Formula	Space group	Method	Magnetization M [Bohr magnetons per atom]
RuCo3Ni2	P3m1, #156	DFT-PBEsol	0.94